Within G0W0 with spin-orbit coupling, tetragonal ordered Hf0.25Zr0.75O2 (I-42m) is found to have a calculated band gap of 6.23 eV.

rhombohedral PdSrF6 (R-3) was studied in DFT-HSE06, where its calculated band gap equals 4.50 eV.

Within DFT-HSE06, triclinic Sn4Rh2MnRb3O14 (P-1) is found to have a calculated band gap of 3.23 eV.

Al16Hf7SiO40 (Pmm2) was studied in r²SCAN0, where its calculated band gap equals 7.80 eV.

monoclinic GeS (P21/c) was studied in r²SCAN+rVV10, where its calculated band gap equals 0.95 eV. When GeS (Pnma) is measured, the band gap is 1.6 eV.

trigonal Ga8Sb3Se8 (P-3) was studied in an optimally tuned hybrid with spin-orbit coupling, where its calculated band gap equals 1.09 eV.

MgWO4·H2O (Pnma) was studied in DFT-HSE06, where its calculated band gap equals 6.60 eV.

Within DD-r²SCANH with spin-orbit coupling, rhombohedral ScLuN2 (R-3m) is found to have a calculated band gap of 0.74 eV.

tetragonal ordered Na1.5Li1.5Sb (P-4m2) was studied in DFT-HSE06, where its calculated band gap equals 1.24 eV.

Within DFT-HSE06, cubic Sb4Si3O12 (I-43d) is found to have a calculated band gap of 5.36 eV.

B2 TiRu (Pm-3m) was studied in DFT-r2SCAN, where its calculated band gap equals 0.00 eV. In experiments on it, the band gap is 0 eV (B2, a metal, no gap).

Within r²SCANh, tetragonal AgLa2LiO4 (P4/mmm) is found to have a calculated band gap of 1.89 eV.